DFT results

Ga2SSeTe (space group Cm), Cl substituting for Se, 1 in 6; HSE06; theoretical energy gap between occupied and unoccupied states 0.000 eV